r2SCAN with semicore states run on low-density amorphous InGaZnO4 (5.24 g/cm³), O atom (bonded to 1 In and 2 Ga at 1.81 to 2.15 Å), defect-free, quenched sample 8 (remark: such values missed their lab check; a learned potential made the glass) finished: quadrupole coupling C_Q of ¹⁷O = 4.23 MHz